Computed values

C40 CrSi2 in P6222, Fe substituting for Si, 1 in 18
functional: PBEsol
cell spin magnetic moment: 3.999 Bohr magnetons
maximum site-projected spin moment: 2.219 Bohr magnetons

MgY2O4 in Imma, #74, neutral Mg antisite on the Y site (6-fold site), cell size N_atoms = 28
functional: LDA
remark: doubtful: the moment doesn't fit the electron count, so bands are partly filled on this k-mesh
cell spin magnetic moment: 0.790 Bohr magnetons
maximum site-projected spin moment: 0.096 Bohr magnetons

Mn2HfWO8 in Cmmm, #65
functional: PET-OMat-S (machine-learned potential)
remark: not the ground state
G_VRH: 57.96 GPa
VRH Young's modulus: 152.7 GPa
ν_VRH: 0.317
aggregate compressional wave velocity V_P: 5.595 km s⁻¹
polycrystalline shear wave velocity: 2.894 km s⁻¹
elastic Debye temperature θ_D: 421.3 K

Fe2SiGe in P4/mmm
functional: SCAN
remark: doubtful
density of states N(E) averaged over approximately E_F ± 0.4 eV: 0.298 states/eV per atom

Zr3AlC2 MAX phase
functional: HSE06
density of states N(E) averaged over approximately E_F ± 0.4 eV: 0.224 states/eV per atom

La2Au2Ga in P4/mbm, #127, (100) face, film thickness 7.9 Å
functional: TASK
remark: doubtful
density of states N(E) averaged over approximately E_F ± 0.2 eV: 0.744 states/eV per atom

Fe3Co4Al in P4/mmm, #123, Ru incorporated on the Co sublattice, 1 out of 16
functional: r2SCAN
density of states N(E) averaged over approximately E_F ± 0.4 eV: 0.259 states/eV per atom
spin polarisation of the electronic states near the Fermi level: 25.86 %
maximum site-projected spin moment: 3.014 Bohr magnetons

Sr3SiCl2 in Immm, #71, (100) face, film thickness 12.2 Å
functional: LDA
electron affinity (EA): 2.72 eV

Cs2TcBr6 in Fm-3m, #225, (110) face, film thickness 7.4 Å
functional: r2SCAN+SOC
remark: doubtful: the average over energy may be far from the value at the Fermi level itself, and can even change the other way
density of states N(E) averaged over approximately E_F ± 0.2 eV: 1.415 states/eV per atom

V2S in P4/nmm
functional: rVV10
density of states N(E) averaged over approximately E_F ± 0.2 eV: 0.832 states/eV per atom

MgMoN2 in P6_3/mmc, #194, Mn incorporated on the Mg sublattice, 25% Mn-doped
functional: r2SCAN+rVV10
cell spin magnetic moment: 5 Bohr magnetons
maximum site-projected spin moment: 4.200 Bohr magnetons

BaIrPtO6 in P312, #149, (11-20) face, film thickness 7.9 Å
functional: PBEsol
net spin moment: 0.04 Bohr magnetons per atom